DFT results

An isolated Au impurity in Ga4Fe3V9 [No. 6] was studied in DFT (r2SCAN), where its dilute heat of solution of Au equals 0.04 eV, its E_sol(Au) at the solubility limit equals 0.16 eV and its Au solute misfit volume ΔV equals 5.2 Å^3.

An isolated Au impurity in InTi2N MAX phase was studied in DFT (r2SCAN), where its dilute heat of solution of Au equals -0.99 eV, its E_sol(Au) at the solubility limit equals -0.33 eV and its Au solute misfit volume ΔV equals -1.9 Å^3.